{"compound": "rhombohedral ZrCu₈In₃", "space_group": "R3m, no. 160", "method": "r²SCAN+rVV10", "E_form [eV per atom]": -0.13}